Compound  Case  Theory  Remark  Result
Ge-Ge bond-breaking attack of HF₂⁻(aq) on the Ge(GeH₃)(OH)₂-GeH₃ cluster model of germanium  6 further explicit waters, etchant at 1 mol/L, associative path  r2SCAN-D4/SMD//B3LYP-D4  this method missed its lab check  Gibbs energy of the reactant complex relative to the separated reactants (25 °C) 15.1 kJ/mol; Gibbs energy of the first transition state relative to the separated reactants (Ge-F forms and 2 H transfers, 25 °C) 51.4 kJ/mol; Gibbs energy of the first intermediate relative to the separated reactants (adduct, 25 °C) 39.6 kJ/mol; Gibbs energy of the second transition state relative to the separated reactants (Ge-Ge breaks, 25 °C) 114.9 kJ/mol; Gibbs energy of the second intermediate relative to the separated reactants (with the bond broken and a new group on the center, 25 °C) 105.5 kJ/mol; Gibbs energy of the product complex relative to the separated reactants (25 °C) 9.8 kJ/mol
acidic Si–O hydrolysis (cluster: Si(CH₃)₃-OH, model for: low-k SiCOH, etchant: aq. H₃O⁺)  3 further explicit waters, etchant at 1 mol/L, direct path with no adduct  ωB97M-V/C-PCM//B3LYP-D4  this method missed its lab check; probably too high, as the hydronium must stay beside the bond  Gibbs energy of the reactant complex relative to the separated reactants (25 °C) 30.9 kJ/mol; Gibbs energy of the transition state relative to the separated reactants (Si-O forms and Si-O breaks, 25 °C) 68.6 kJ/mol
aqueous cleavage of the Si-O bond of Si(OH)2-O in the ring Si(OH)2O(SiH2O)4 (a cluster model of SiO2) by HF with H3PO4  3 further explicit waters, etchant at 1 mol/L, its parts already together, associative path  LC-ωPBE-D3(BJ)/SMD//B3LYP-D4  this method missed its lab check  Gibbs energy of the reactant complex relative to the separated reactants (25 °C) 6.4 kJ/mol; Gibbs energy of the first transition state relative to the separated reactants (Si-F forms and H transfer, 25 °C) 44.6 kJ/mol; Gibbs energy of the first intermediate relative to the separated reactants (adduct, 25 °C) 24.0 kJ/mol; Gibbs energy of the second intermediate relative to the separated reactants (adduct, 25 °C) 26.5 kJ/mol; Gibbs energy of the third transition state relative to the separated reactants (Si-O breaks, 25 °C) 35.6 kJ/mol; Gibbs energy of the product complex relative to the separated reactants (25 °C) 10.6 kJ/mol
reaction of the F⁻ anion with Si(OH)₂F–OSiH₃ (model compound for SiO₂) that cleaves the Si–O linkage in water  2 further explicit waters, etchant at 1 mol/L, associative path  DLPNO-CCSD(T)/CBS//B3LYP-D4 plus ωB97M-V/SMD solvation  this method missed its lab check  Gibbs energy of the reactant complex relative to the separated reactants (25 °C) -1.9 kJ/mol; Gibbs energy of the first transition state relative to the separated reactants (Si-F forms, 25 °C) 7.6 kJ/mol; Gibbs energy of the intermediate relative to the separated reactants (adduct, 25 °C) -14.8 kJ/mol; Gibbs energy of the second transition state relative to the separated reactants (Si-O breaks, 25 °C) 39.7 kJ/mol; Gibbs energy of the product complex relative to the separated reactants (25 °C) -3.5 kJ/mol
aqueous Si-Ge scission with HF as the etching species (SiH₂(GeH₃)-GeH₃ cluster for SiGe)  no further explicit waters, etchant at 1 mol/L, direct path with no adduct  LC-ωPBE-D3(BJ)/SMD//B3LYP-D4  this method missed its lab check  Gibbs energy of the reactant complex relative to the separated reactants (25 °C) 21.9 kJ/mol; Gibbs energy of the transition state relative to the separated reactants (Si-F forms, Si-Ge breaks and H transfer, 25 °C) 190.0 kJ/mol; Gibbs energy of the product complex relative to the separated reactants (25 °C) -63.7 kJ/mol
the aqueous cleavage of the Al-As bond of Al(OH)2(H2O)-AsH2 (a cluster model of AlAs) by H3PO4  3 further explicit waters, etchant at 1 mol/L, a path on which the metal first binds the new group  PBE0-D3(BJ)/SMD//B3LYP-D4  this method missed its lab check; includes the metal's uptake of water; the metal may hold too few waters  Gibbs energy of the reactant complex relative to the separated reactants (25 °C) -23.9 kJ/mol; Gibbs energy of the first transition state relative to the separated reactants (Al-O forms, 25 °C) 5.6 kJ/mol; Gibbs energy of the first intermediate relative to the separated reactants (with the bond whole and a new group other than water on the metal, 25 °C) 6.9 kJ/mol; Gibbs energy of the second transition state relative to the separated reactants (2 H transfers, 25 °C) 4.9 kJ/mol; Gibbs energy of the second intermediate relative to the separated reactants (with the bond whole and a new group other than water on the metal, 25 °C) -48.4 kJ/mol; Gibbs energy of the third transition state relative to the separated reactants (H transfer, 25 °C) -9.6 kJ/mol
aqueous Si-Ge scission with HF as the etching species (Si(GeH₃)(OH)₂-GeH₃ cluster for SiGe)  no further explicit waters, etchant at 1 mol/L, direct path with no adduct  r2SCAN-D4/SMD//B3LYP-D4  this method missed its lab check  Gibbs energy of the reactant complex relative to the separated reactants (25 °C) 1.9 kJ/mol; Gibbs energy of the transition state relative to the separated reactants (Si-F forms, Si-Ge breaks and H transfer, 25 °C) 136.4 kJ/mol; Gibbs energy of the product complex relative to the separated reactants (25 °C) -119.8 kJ/mol
Ge-Si bond breaking by H2O in the water-solvated Ge(SiH₃)(OH)₂-SiH₃ cluster model of SiGe  4 further explicit waters, in pure water, associative path  r2SCAN-D4/SMD//B3LYP-D4  this method missed its lab check  Gibbs energy of the reactant complex relative to the separated reactants (25 °C) 9.3 kJ/mol; Gibbs energy of the first intermediate relative to the separated reactants (adduct, 25 °C) 71.3 kJ/mol; Gibbs energy of the second transition state relative to the separated reactants (Ge-Si breaks, 25 °C) 140.2 kJ/mol; Gibbs energy of the second intermediate relative to the separated reactants (with the bond broken and a new group on the center, 25 °C) 134.3 kJ/mol; Gibbs energy of the third transition state relative to the separated reactants (H transfer, 25 °C) 128.4 kJ/mol; Gibbs energy of the product complex relative to the separated reactants (25 °C) -13.6 kJ/mol
the aqueous cleavage of the Si-O bond of SiH(CH3)2-OSiH3 (a cluster model of a silylated oxide or low-k film) by HF with H3O⁺  3 further explicit waters, etchant at 1 mol/L, its parts already together, direct path with no adduct  ωB97M-V/SMD//B3LYP-D4  this method missed its lab check  Gibbs energy of the reactant complex relative to the separated reactants (25 °C) 30.4 kJ/mol; Gibbs energy of the transition state relative to the separated reactants (Si-F forms, Si-O breaks and 2 H transfers, 25 °C) 70.7 kJ/mol; Gibbs energy of the product complex relative to the separated reactants (25 °C) 12.2 kJ/mol
the aqueous cleavage of the Si-C bond of Si(OH)3-CH3 (a cluster model of a low-k organosilicate) by water  4 further explicit waters, in pure water, direct path with no adduct  r2SCAN-D4/SMD//B3LYP-D4  this method missed its lab check  Gibbs energy of the reactant complex relative to the separated reactants (25 °C) 7.2 kJ/mol; Gibbs energy of the transition state relative to the separated reactants (Si-O forms, Si-C breaks and 2 H transfers, 25 °C) 183.6 kJ/mol; Gibbs energy of the product complex relative to the separated reactants (25 °C) -79.2 kJ/mol
the aqueous cleavage of the Si-Ge bond of Si(GeH3)2(OH)-GeH3 (a cluster model of SiGe) by F⁻ with NH4⁺  3 further explicit waters, etchant at 1 mol/L, its parts already together, associative path  ωB97M-V/C-PCM//B3LYP-D4  this method missed its lab check  Gibbs energy of the reactant complex relative to the separated reactants (25 °C) 24.0 kJ/mol; Gibbs energy of the first intermediate relative to the separated reactants (adduct, 25 °C) 25.5 kJ/mol; Gibbs energy of the second transition state relative to the separated reactants (Si-Ge breaks, 25 °C) 41.2 kJ/mol; Gibbs energy of the second intermediate relative to the separated reactants (with the bond broken and a new group on the center, 25 °C) 42.4 kJ/mol; Gibbs energy of the third transition state relative to the separated reactants (H transfer, 25 °C) 35.2 kJ/mol; Gibbs energy of the product complex relative to the separated reactants (25 °C) -47.4 kJ/mol
aqueous cleavage of the Si-N bond of SiCl(OH)2-NHSiH3 (a cluster model of nitride with leftover Cl) by HF2⁻  3 further explicit waters, etchant at 1 mol/L, associative path  ωB97M-V/SMD//B3LYP-D4  this method missed its lab check  Gibbs energy of the reactant complex relative to the separated reactants (25 °C) 5.4 kJ/mol; Gibbs energy of the intermediate relative to the separated reactants (adduct, 25 °C) -8.9 kJ/mol; Gibbs energy of the second transition state relative to the separated reactants (Si-N breaks, 25 °C) -3.7 kJ/mol; Gibbs energy of the product complex relative to the separated reactants (25 °C) -54.7 kJ/mol
the aqueous cleavage of the Ta-O bond of TaO(OH)2-OTaO(OH)2 (a cluster model of Ta2O5) by H2PO4⁻  3 further explicit waters, etchant at 1 mol/L, a path on which the metal first binds the new group  ωB97M-V/C-PCM//B3LYP-D4  this method missed its lab check; includes the metal's uptake of water; the metal may hold too few waters; forms with a further bridge, which can be much lower, were left out  Gibbs energy of the reactant complex relative to the separated reactants (25 °C) -125.3 kJ/mol; Gibbs energy of the first transition state relative to the separated reactants (Ta-O forms, 25 °C) -113.7 kJ/mol; Gibbs energy of the first intermediate relative to the separated reactants (with the bond whole and a new group other than water on the metal, 25 °C) -167.7 kJ/mol; Gibbs energy of the second transition state relative to the separated reactants (H transfer, 25 °C) -143.1 kJ/mol; Gibbs energy of the second intermediate relative to the separated reactants (with the bond whole and a new group other than water on the metal, 25 °C) -148.2 kJ/mol; Gibbs energy of the third transition state relative to the separated reactants (Ta-O breaks, 25 °C) -111.7 kJ/mol
Si-O bond breaking by H2O in the water-solvated SiF₃-OSi(OH)₃ cluster model of SiO₂  6 further explicit waters, in pure water, associative path  LC-ωPBE-D3(BJ)/SMD//B3LYP-D4  this method missed its lab check  Gibbs energy of the reactant complex relative to the separated reactants (25 °C) 8.1 kJ/mol; Gibbs energy of the first transition state relative to the separated reactants (Si-O forms, 25 °C) 14.8 kJ/mol; Gibbs energy of the first intermediate relative to the separated reactants (adduct, 25 °C) -10.2 kJ/mol; Gibbs energy of the second intermediate relative to the separated reactants (adduct, 25 °C) -13.1 kJ/mol; Gibbs energy of the third transition state relative to the separated reactants (H transfer, 25 °C) 17.4 kJ/mol; Gibbs energy of the third intermediate relative to the separated reactants (adduct, 25 °C) 14.6 kJ/mol
reaction of the F⁻ anion with TaO(OH)₂–OTaO(OH)₂ (model compound for Ta₂O₅) that cleaves the Ta–O linkage in water  2 further explicit waters, etchant at 1 mol/L, a path on which the metal first binds the new group  ωB97M-V/C-PCM//B3LYP-D4  this method missed its lab check; includes the metal's uptake of water; the metal may hold too few waters; forms with a further bridge, which can be much lower, were left out  Gibbs energy of the reactant complex relative to the separated reactants (25 °C) -88.6 kJ/mol; Gibbs energy of the first transition state relative to the separated reactants (Ta-F forms, 25 °C) -77.0 kJ/mol; Gibbs energy of the intermediate relative to the separated reactants (with the bond whole and a new group other than water on the metal, 25 °C) -136.6 kJ/mol; Gibbs energy of the product complex relative to the separated reactants (25 °C) -80.4 kJ/mol
reaction of H₃PO₄ with the titanium silicate model compound Ti(OSiH₃)₂(OH)-OSiH₃ to break the Ti–O bond under aqueous conditions  3 further explicit waters, etchant at 1 mol/L, a path on which the metal first binds the new group  LC-ωPBE-D3(BJ)/SMD//B3LYP-D4  this method missed its lab check; includes the metal's uptake of water; the metal may hold too few waters; forms with a further bridge, which can be much lower, were left out  Gibbs energy of the reactant complex relative to the separated reactants (25 °C) 0.3 kJ/mol; Gibbs energy of the first transition state relative to the separated reactants (Ti-O forms, 25 °C) 27.1 kJ/mol; Gibbs energy of the first intermediate relative to the separated reactants (with the bond whole and a new group other than water on the metal, 25 °C) -25.8 kJ/mol; Gibbs energy of the second intermediate relative to the separated reactants (with the bond whole and a new group other than water on the metal, 25 °C) -6.4 kJ/mol; Gibbs energy of the product complex relative to the separated reactants (25 °C) 0.3 kJ/mol
the aqueous cleavage of the Si-O bond of Si(OH)F2-OSi(OH)3 (a cluster model of SiO2) by two HF  3 further explicit waters, etchant at 1 mol/L, its parts already together, associative path  PBE0-D3(BJ)/SMD//B3LYP-D4  this method missed its lab check  Gibbs energy of the reactant complex relative to the separated reactants (25 °C) 6.6 kJ/mol; Gibbs energy of the first transition state relative to the separated reactants (Si-F forms, 25 °C) 34.3 kJ/mol; Gibbs energy of the first intermediate relative to the separated reactants (adduct, 25 °C) 7.1 kJ/mol; Gibbs energy of the second transition state relative to the separated reactants (3 H transfers, 25 °C) 16.0 kJ/mol; Gibbs energy of the second intermediate relative to the separated reactants (adduct, 25 °C) 11.1 kJ/mol; Gibbs energy of the third transition state relative to the separated reactants (Si-F forms and H transfer, 25 °C) 35.0 kJ/mol
Al-N bond breaking by H2O in the water-solvated Al(OH)F(H₂O)-NHAl(OH)₂(H₂O) cluster model of AlN  3 further explicit waters, in pure water, hydrolysis  PBE0-D3(BJ)/SMD//B3LYP-D4  this method missed its lab check; includes the metal's uptake of water; the metal may hold too few waters; forms with a further bridge, which can be much lower, were left out  Gibbs energy of the reactant complex relative to the separated reactants (25 °C) -14.0 kJ/mol; Gibbs energy of the transition state relative to the separated reactants (Al-N breaks, 25 °C) 34.3 kJ/mol; Gibbs energy of the product complex relative to the separated reactants (25 °C) -63.4 kJ/mol
the aqueous cleavage of the Si-O bond of Si(OH)2-O in the ring Si(OH)2O(SiH2O) (a cluster model of strained SiO2) by H2F3⁻  3 further explicit waters, etchant at 1 mol/L, associative path  PBE0-D3(BJ)/SMD//B3LYP-D4  this method missed its lab check  Gibbs energy of the reactant complex relative to the separated reactants (25 °C) 0.3 kJ/mol; Gibbs energy of the first transition state relative to the separated reactants (Si-F forms, 25 °C) 24.8 kJ/mol; Gibbs energy of the intermediate relative to the separated reactants (adduct, 25 °C) -26.6 kJ/mol; Gibbs energy of the product complex relative to the separated reactants (25 °C) -109.0 kJ/mol
SiH(GeH₃)₂–OH + H₃O⁺(aq) (Si–O acid hydrolysis, SiGe cluster model)  3 further explicit waters, etchant at 1 mol/L, associative path  r2SCAN-D4/SMD//B3LYP-D4  this method missed its lab check; probably too high, as the hydronium must stay beside the bond  Gibbs energy of the reactant complex relative to the separated reactants (25 °C) 25.4 kJ/mol; Gibbs energy of the first transition state relative to the separated reactants (Si-O forms and H transfer, 25 °C) 55.7 kJ/mol; Gibbs energy of the intermediate relative to the separated reactants (adduct, 25 °C) 52.7 kJ/mol; Gibbs energy of the second transition state relative to the separated reactants (Si-O breaks and H transfer, 25 °C) 55.5 kJ/mol
reaction Si(OH)₃-SiH₂F + OH⁻ (Si-Si cleavage, aqueous, Si cluster model)  3 further explicit waters, etchant at 1 mol/L, associative path  DLPNO-CCSD(T)/CBS//B3LYP-D4 plus ωB97M-V/SMD solvation  this method missed its lab check  Gibbs energy of the reactant complex relative to the separated reactants (25 °C) -19.7 kJ/mol; Gibbs energy of the first transition state relative to the separated reactants (Si-O forms and H transfer, 25 °C) 31.9 kJ/mol; Gibbs energy of the first intermediate relative to the separated reactants (adduct, 25 °C) 3.5 kJ/mol; Gibbs energy of the second transition state relative to the separated reactants (Si-Si breaks, 25 °C) 25.3 kJ/mol; Gibbs energy of the second intermediate relative to the separated reactants (with the bond broken and a new group on the center, 25 °C) -22.3 kJ/mol; Gibbs energy of the third transition state relative to the separated reactants (H transfer, 25 °C) -16.8 kJ/mol
Si–N bond scission by aqueous HF/H₃PO₄ in the SiN_x model cluster Si(OH)₃-NHSi(OH)₃  3 further explicit waters, etchant at 1 mol/L, its parts already together, associative path  ωB97M-V/SMD//B3LYP-D4  this method missed its lab check  Gibbs energy of the reactant complex relative to the separated reactants (25 °C) 27.6 kJ/mol; Gibbs energy of the intermediate relative to the separated reactants (adduct, 25 °C) -7.9 kJ/mol; Gibbs energy of the second transition state relative to the separated reactants (Si-N breaks, 25 °C) 1.4 kJ/mol; Gibbs energy of the product complex relative to the separated reactants (25 °C) -61.8 kJ/mol
aqueous cleavage of the Ti-N bond of Ti(OOH)(OH)2-NHTi(OH)3 (a cluster model of titanium nitride in peroxide) by acid hydrolysis with H3O⁺  3 further explicit waters, etchant at 1 mol/L, hydrolysis  r2SCAN-D4/SMD//B3LYP-D4  this method missed its lab check; includes the metal's uptake of water; the metal may hold too few waters; forms with a further bridge, which can be much lower, were left out  Gibbs energy of the reactant complex relative to the separated reactants (25 °C) -24.2 kJ/mol; Gibbs energy of the transition state relative to the separated reactants (Ti-N breaks, 25 °C) -6.7 kJ/mol; Gibbs energy of the product complex relative to the separated reactants (25 °C) -108.3 kJ/mol
Sc–O bond cleavage in ScF₂(H₂O)-OSc(OH)₂(H₂O) (a cluster model of Sc₂O₃) by HF₂⁻ in aqueous solution  3 further explicit waters, etchant at 1 mol/L, a path on which the metal first binds the new group  LC-ωPBE-D3(BJ)/SMD//B3LYP-D4  this method missed its lab check; includes the metal's uptake of water; the metal may hold too few waters; forms with a further bridge, which can be much lower, were left out  Gibbs energy of the reactant complex relative to the separated reactants (25 °C) -85.3 kJ/mol; Gibbs energy of the first transition state relative to the separated reactants (Sc-F forms, 25 °C) -53.0 kJ/mol; Gibbs energy of the first intermediate relative to the separated reactants (with the bond whole and a new group other than water on the metal, 25 °C) -113.6 kJ/mol; Gibbs energy of the second transition state relative to the separated reactants (Sc-F forms, 25 °C) -86.8 kJ/mol; Gibbs energy of the second intermediate relative to the separated reactants (with the bond whole and a new group other than water on the metal, 25 °C) -127.5 kJ/mol; Gibbs energy of the third transition state relative to the separated reactants (2 H transfers, 25 °C) -93.7 kJ/mol